## CaBiS2Cl in #12, (100) surface plane, film 13.2 angstroms in thickness
r2SCAN results
average nearest-neighbor distance ⟨dNN⟩: 2.632 Å
vertical distance between the film's topmost and bottommost nuclei: 11.55 Å
smallest interatomic separation: 2.455 Å

## NbCo2B2 in #36, (010) surface plane, film 14.2 angstroms in thickness
SevenNet-l3i5 (machine-learned potential) results
E_surf: 2.75 J/m^2

## Ba2In3Bi2, (100) film, about 12 Å thick (on the ordered crystal's own axes), with Pb for the outermost Bi
PBEsol results
work function φ: 2.98 eV

## Sr4Mg3 in #139, (101) surface plane, film 8.1 angstroms in thickness
r2SCAN results
work function φ: 2.56 eV

## Ca6PdBi2 in #189, (10-10) surface plane, film 14.5 angstroms in thickness
BEEF-vdW results
work function φ: 3.05 eV

## CdZnSiGeAs4 in I-4
LDA results
formation energy per atom: -0.07 eV atom⁻¹

## CdHgZn2Te2Se2 in #6
HSE12 results
computed band-gap energy: 1.50 eV

## Y6SbP2S3 in #12, Te atom occupying a P lattice site (Te_P), 25% Te doping
AM05 results
density of states within about 0.4 eV of the Fermi energy: 0.351 states/eV per atom

## Li2CaI4 in #12, (010) surface plane, film 11.4 angstroms in thickness
r2SCAN results
electron affinity χ: 2.42 eV

## Mg2SnGeO6 in #12
SevenNet-0 (machine-learned potential) results
max. Γ phonon freq. (computed cell): 667.1 cm^-1

## MgZr4Cu in P4/mmm, (110) surface, 8.8 Å film
HSE06 results
computed band-gap energy: 0.00 eV

## Sc5PtPd2 in #69, neutral Sc-on-Pt antisite defect (Sc_Pt), 32-atom supercell
r2SCAN results
density of states within about 0.4 eV of the Fermi energy: 1.036 states/eV per atom